Task: estimate the DFT (r2SCAN) result for La₃Ru₂Zn (space group P4/mmm, #123).
Answer: Bader volume averaged over La sites 22.1 Å³, Bader volume averaged over Ru sites 25.6 Å³ and Bader volume averaged over Zn sites 25.6 Å³